We ran BLYP on the (11-20) facet of rhombohedral Na4AgCl5 (R-3m, rhombohedral) (4.0 Å film) (remark: doubtful: it includes the strain energy of another functional's geometry) and found that its surface energy is 0.22 J/m2.
We ran r²SCAN on the (100) facet of monoclinic Pd4CuIn (C2/m, monoclinic) (12.5 Å film) and found that its surface energy is 1.61 J/m2.
When the (10-10) facet of hexagonal Ca3NiAl3Si2 (P-62m, hexagonal) (11.8 Å film) is calculated with PBEsol, the surface energy is 1.17 J/m2.
We ran PET-OMat-S (machine-learned potential) on the (010) facet of monoclinic La4Bi2AsN2 (C2/m, monoclinic) (4.2 Å film) and found that its surface energy is 0.60 J/m2.
When the (110) surface of TiIrPdCu (F-43m) (6.4 Å film) is calculated with PBEsol, the surface energy is 2.14 J/m2.
When the (001) facet of tetragonal CrBr2 (P42/mnm, tetragonal) (7.5 Å film) is calculated with SevenNet-0 (machine-learned potential), the surface energy is 0.44 J/m2.
We ran r²SCAN on the (100) facet of tetragonal Nb8Pt (I4/mmm, tetragonal) (9.7 Å film) and found that its surface energy is 2.97 J/m2.
We ran r2SCAN+SOC on the (010) facet of orthorhombic LaRu2B2 (Fddd, orthorhombic) (9.1 Å film) (remark: doubtful: it includes the strain energy of another functional's geometry) and found that its surface energy is 2.01 J/m2.
We ran r²SCAN on the (0001) facet of hexagonal YH3O3 (3.5 Å film) and found that its surface energy is 0.33 J/m2.
We ran GAM on the (110) facet of tetragonal HgGeSb2 (I-42d, tetragonal) (9.0 Å film) and found that its surface energy is 0.28 J/m2.
We ran SOGGA on the (11-20) facet of rhombohedral ordered Cd0.4Zn0.6Se (R3m, rhombohedral) (6.1 Å film) (remark: doubtful: it includes the strain energy of another functional's geometry) and found that its surface energy is 0.38 J/m2.
When the (110) facet of monoclinic ordered Ba0.5Sr1.5Zn (C2/m, monoclinic) (4.3 Å film) is calculated with PET-OMat-S (machine-learned potential), the surface energy is 0.40 J/m2.
We ran HSE06 on the (110) facet of tetragonal MoPt4 (I4/mmm, tetragonal) (5.8 Å film) (remark: doubtful: it includes the strain energy of another functional's geometry) and found that its surface energy is 2.46 J/m2.
We ran LDA on the (010) facet of orthorhombic HfZr3NbN5 (Imm2, orthorhombic) (9.0 Å film) (remark: doubtful: it includes the strain energy of another functional's geometry) and found that its surface energy is 1.83 J/m2.
We ran EAM (force field) on the (10-10) facet of hexagonal Ta2CoAl3 (P63/mmc, hexagonal) (13.2 Å film) and found that its surface energy is 1.42 J/m2.
When the (10-10) facet of rhombohedral ordered Cd0.5Hg0.5S (R-3m, rhombohedral) (4.7 Å film) is calculated with r2SCAN+D3(BJ), the surface energy is 0.69 J/m2.
We ran HSE06 on the (11-20) facet of rhombohedral CsRbAuCl (R3m, rhombohedral) (9.6 Å film) and found that its surface energy is 0.17 J/m2.
When the (101) facet of tetragonal NaTlO2 (I41/amd, tetragonal) (8.5 Å film) is calculated with GAM (remark: doubtful: it includes the strain energy of another functional's geometry), the surface energy is 0.46 J/m2.
When the (11-20) facet of trigonal NaRhS2 (P-3m1, trigonal) (7.2 Å film) is calculated with rSCAN (remark: doubtful: it includes the strain energy of another functional's geometry), the surface energy is 1.08 J/m2.
We ran HSE06 on the (0001) facet of hexagonal Ba3Sr3Ca (P63/m, hexagonal) (3.4 Å film) (remark: doubtful: it includes the strain energy of another functional's geometry) and found that its surface energy is 0.35 J/m2.
We ran r²SCAN on the (111) facet of cubic Ni3Sb (Pm-3m, cubic) (4.2 Å film) and found that its surface energy is 1.22 J/m2.
We ran r2SCAN+SOC on the (11-20) facet of trigonal Ti3TaGa2C2 (P3m1, trigonal) (7.6 Å film) (remark: doubtful: it includes the strain energy of another functional's geometry) and found that its surface energy is 2.62 J/m2.
When the (001) facet of monoclinic Au5Zn2 (C2/c, monoclinic) (7.3 Å film) is calculated with r2SCAN+D3(BJ)-ATM (remark: doubtful: it includes the strain energy of another functional's geometry), the surface energy is 1.07 J/m2.
When the (110) facet of tetragonal VPtGa (I4mm, tetragonal) (9.8 Å film) is calculated with LDA (remark: doubtful: it includes the strain energy of another functional's geometry), the surface energy is 2.11 J/m2.
We ran PBEsol on the (110) facet of orthorhombic Sc3Hf4Zr4 (Immm, orthorhombic) (7.7 Å film) and found that its surface energy is 1.62 J/m2.
When the (110) facet of cubic Mn2IrAl (F-43m, cubic) (8.3 Å film) is calculated with PBEsol (remark: doubtful), the surface energy is 2.73 J/m2.
We ran PBEsol on the (11-20) facet of rhombohedral Mn2AuC (R-3m, rhombohedral) (7.2 Å film) and found that its surface energy is 2.19 J/m2.
We ran optPBE-vdW on the (001) facet of cubic CuTeSe (P213, cubic) (9.4 Å film) and found that its surface energy is 0.30 J/m2.
We ran PBEsol on the (010) facet of orthorhombic NbW (Amm2, orthorhombic) (9.6 Å film) and found that its surface energy is 3.55 J/m2.
We ran PBEsol on the (100) surface of Ag8As (I4/mmm) (4.3 Å film) and found that its surface energy is 1.17 J/m2.
We ran r²SCAN on the (010) facet of orthorhombic CoGa2 (Fddd, orthorhombic) (8.7 Å film) and found that its surface energy is 1.41 J/m2.
We ran SCAN on the (001) facet of orthorhombic Mg2C3 (Pnnm, orthorhombic) (3.7 Å film) (remark: doubtful: it includes the strain energy of another functional's geometry) and found that its surface energy is 1.06 J/m2.